| Crystal | Functional | Valence band step from Sc₂O₃ to In₂O₃ [eV] | Conduction band step from Sc₂O₃ to In₂O₃ [eV] |
|---|---|---|---|
| Ia-3 In2O3(110) on Ia-3 Sc2O3(110) | r2SCAN+rVV10 with HSE06 band edges | 0.183 | -2.90 |